Calculations on WSe2 (space group R3m) (on the lattice of WS2) with rVV10 yield a mean NN distance of 2.533 Å and a ⟨dNN⟩ (Se site, 3-fold coordination) of 2.533 Å.

Calculations on orthorhombic ordered W0.5Mo0.5 (space group Cmmm) with CHGNet 0.3.0 (machine-learned potential) yield a mean atomic volume of 16 Å^3/atom.

With PBEsol+D3, we obtain for rock salt ZnO ([110] axis strained uniaxially by +1%) a calculated minimum direct band gap of 2.594 eV. When unstrained ZnO (P63mc) is measured, the band gap is 3.37 eV (300 K).

With PBEsol, we obtain for tetragonal Ta2NbWCo12 (space group I4/mmm) (+0.8% (001) biaxial strain) a density of states within about 0.4 eV of the Fermi energy of 0.990 states/eV per atom, an elastic strain energy of 2.010 meV per atom and a mean in-plane normal stress in the tension-positive convention of 3.481 GPa.

With PBEsol, we obtain for monoclinic ordered Ta0.5Nb0.5Si0.75Ge0.25 (space group Pm) (+1.5% equibiaxial strain in (001), other strain components zero) a mean NN distance of 2.664 Å, a minimum first-shell distance around Ta of 2.651 Å and a first-shell Ta bond distance (max.) of 3.277 Å.

Calculations on Ba3P (space group P63/mcm) (at 6 GPa) with r²SCAN yield a min. optical phonon freq. at Γ (imag. as negative) of -38.29 1/cm.

Calculations on monoclinic Ga2O3 (space group C2/c) with PBE0@PBE yield a calculated minimum direct band gap of 5.113 eV. In the lab, Ga2O3 (β, monoclinic, C2/m) shows a smallest direct gap of 4.76 eV.

With PBEsol, we obtain for SnSiGe8C2 (space group Cm) (-0.8% biaxial strain in the (010) plane) a mean atomic volume of 19 Å^3/atom.

With SevenNet-l3i5 (machine-learned potential), we obtain for Hf2N2S (space group P63/mmc) a single-crystal elastic constant C44 of 62.06 GPa, a polycrystalline Poisson's ratio ν (Hill average) of 0.332, an aggregate compressional wave velocity VP of 5.075 km/s, a polycrystalline transverse sound velocity of 2.543 km/s and a Debye temperature from elastic constants of 349.7 K.

With PBE, we obtain for InGa3AlSb5 (space group Imm2) (+2.4% biaxial strain in the (001) plane, other dimensions held) (remark: doubtful) an elastic strain energy of 10.07 meV per atom.

Calculations on In2GaAlP4 (space group Cm) with revPBE (remark: doubtful: it includes the strain energy of another functional's geometry) yield a ΔEf of -0.3 eV atom⁻¹.

Calculations on tetragonal SrCaTiO4 (space group I4mm) (-3% (001) biaxial strain) with rigid-ion Morse (force field) yield an elastic strain energy of 17.34 meV per atom and a mean in-plane normal stress in the tension-positive convention of -7.519 GPa.